Calculated properties

TaH adsorbate on an ε-TaN(10-11) slab with N termination / rev-vdW-DF2 / shortest Ta–N bond length between adsorbate and surface: 1.97 angstrom / shortest Ta-Ta bond length at the adsorbate/surface interface: 2.77 angstrom / shortest H–Ta bond length between adsorbate and surface: 1.93 angstrom / d_Ta–H of the adsorbed species: 1.91 angstrom